SiHCl2 adsorbed on Si-terminated NbSi2(10-12) precovered with 7.8 CH3 per nm², 1.53 nm² cell by rev-vdW-DF2 (remark: the surface itself rearranges; may include a further rebuilding of the surface) => shortest bond from adsorbate Si to surface Nb 2.74 Å, longest Cl-Si bond length within the adsorbate 2.17 Å, Si-H bond length within the adsorbate 1.51 Å